Computed values

- GdYIr3Ga intermetallic (R3m, #160), at 4 gigapascals: HSE06 calculated energy band gap 0.0 eV
- TiPt2Se3Te3 (P3m1): HSE12+SOC calculated energy band gap 0.0 eV
- Zr3HfSe6Te2 (P3m1, #156), (0001) in-plane biaxial strain of -0.75%: HSEsol calculated energy band gap 0.0 eV
- strontium tin fluoride SrSnF6 (Fm-3m, #225): HSE06 calculated energy band gap 8.1 eV